First-principles data

According to r²SCAN, thallium barium oxide (Tl2Ba2O5) (space group Pnma) has a calculated minimum direct energy gap of 0.77 eV and a calculated Eg^SOC of 0.77 eV.
According to r2SCAN+rVV10, sodium silver tin iodide (NaAgSnI4) (space group Imma) has a calculated minimum direct energy gap of 2.42 eV and a calculated Eg^SOC of 1.99 eV.
According to r2SCAN+rVV10, Br10NRe2Tl3 (space group I4/mmm) has a calculated minimum direct energy gap of 0.97 eV and a calculated Eg^SOC of 0.76 eV.
According to HSE06, Be2AmSi2O7 (space group Pmn21) has a calculated minimum direct energy gap of 2.72 eV and a calculated Eg^SOC of 2.02 eV.
According to HSE06, sodium yttrium scandium sulfide (Na3YSc2S6) (space group C2/m) has a calculated minimum direct energy gap of 3.39 eV and a calculated Eg^SOC of 2.87 eV.
At the HSE06 level, GeMgO5Sn (space group C2/c) shows a calculated minimum direct energy gap of 3.97 eV, a calculated Eg^SOC of 3.97 eV and a calculated direct band gap with SOC of 3.97 eV.
At the r²SCAN level, silver dichromate (Ag2Cr2O7) (space group P-1) shows a calculated minimum direct energy gap of 1.50 eV.
At the HSE06 level, Na3Ni2OsO6 (space group C2/m) shows a calculated minimum direct energy gap of 2.57 eV.